| formula | symmetry | method | magnetic moment [μ_B/atom] |
|---|---|---|---|
| Ti₄ZnAl₃ | P4/mmm | DFT (r2SCAN) | 0.00 |
| Na2TlCrF8 | Cmmm | r2SCAN+U | 0.00 |
| AlOsO₄ | I4₁md | DFT (r2SCAN) | 0.00 |
| Li₂NiCl₄ | Cmmm | r2SCAN+U | 0.00 |
| MnPa₆Cl₁₅ | Fmm2 | r2SCAN+U+rVV10 | 0.09 |
| Sr₅ZnGa₂ | I4/mcm | DFT (r2SCAN) | 0.06 |
| VMn₂Ru | F4̄3m | DFT (r2SCAN) | 0.53 |
| V₂Rh₃Pt₃ | Pmmm | DFT (r2SCAN) | 0.14 |
| CaCoTe₂O₈ | Cmmm | r2SCAN+U | 0.00 |
| Zr₂Co₃Pt₃ | Pmmm | DFT (r2SCAN) | 0.33 |
| Cs2PuO5 | P4/mmm | r2SCAN+rVV10 | 0.00 |
| La₂NiGe₂ | C2/m | DFT (r2SCAN) | 0.09 |
| Li2YbTaF8 | I-4 | DFT (r2SCAN) | 0.08 |
| La₄ZnGe₃ | Pmm2 | DFT (r2SCAN) | 0.22 |
| CrN (chromium mononitride) | I4/m | DFT (r2SCAN) | 0.00 |
| CeAg₂UO₂Te₂ | P4mm | DFT (r2SCAN) | 0.50 |